DFT results

## Rb3TlAu6Se5 (P31m)
r2SCAN+rVV10 results
ρ: 7.46 g/cm^3
signed distance to the hull of all other phases (positive above): 32 meV per atom
cohesive energy: 3.29 eV per atom

## Sr2Ti2O5 (P4/mmm, No. 123)
r²SCAN results
ρ: 4.96 g/cm^3
signed distance to the hull of all other phases (positive above): 61 meV per atom
cohesive energy: 6.20 eV per atom
density of states at the Fermi energy: 0.19 per eV per atom

## USbTe (P4/nmm)
r2SCAN+rVV10 results
ρ: 9.35 g/cm^3
signed distance to the hull of all other phases (positive above): -136 meV per atom
cohesive energy: 4.70 eV per atom
density of states at the Fermi energy: 0.64 per eV per atom

## LiZnSb (F-43m, No. 216)
r²SCAN results
ρ: 5.05 g/cm^3
signed distance to the hull of all other phases (positive above): 10 meV per atom
cohesive energy: 2.31 eV per atom
experiment: LiZnSb (GaGeLi type, P63mc): density = 5.222 g/cm³

## Zr2TcSi2 (P4/mbm, No. 127)
r²SCAN results
ρ: 6.66 g/cm^3
signed distance to the hull of all other phases (positive above): 73 meV per atom
cohesive energy: 6.28 eV per atom
density of states at the Fermi energy: 0.55 per eV per atom

## Au5Pb (F-43m, No. 216)
r2SCAN+rVV10 results
ρ: 16.63 g/cm^3
signed distance to the hull of all other phases (positive above): 105 meV per atom
cohesive energy: 3.62 eV per atom
density of states at the Fermi energy: 0.59 per eV per atom

## Er7PtS5 (Cmcm, No. 63)
r²SCAN results
ρ: 9.06 g/cm^3
signed distance to the hull of all other phases (positive above): 2 meV per atom
density of states at the Fermi energy: 0.40 per eV per atom

## Na2ZnGe2S6 (Cc)
r²SCAN results
ρ: 2.91 g/cm^3
signed distance to the hull of all other phases (positive above): -3 meV per atom
cohesive energy: 3.50 eV per atom
experiment: density = 2.947 g/cm³ (monoclinic, calculated from X-ray cell)

## chalcopyrite BeSiAs2
r²SCAN results
ρ: 4.10 g/cm^3
signed distance to the hull of all other phases (positive above): -118 meV per atom

## RbScO2 (P6_3/mmc, No. 194)
r²SCAN results
ρ: 4.58 g/cm^3
signed distance to the hull of all other phases (positive above): -24 meV per atom

## SrCaLaNbO6 (Pc, No. 7)
r²SCAN results
ρ: 5.36 g/cm^3
signed distance to the hull of all other phases (positive above): -10 meV per atom
cohesive energy: 6.50 eV per atom

## NaMo3S3 (P63/m)
r²SCAN results
ρ: 4.96 g/cm^3
signed distance to the hull of all other phases (positive above): 10 meV per atom
cohesive energy: 4.69 eV per atom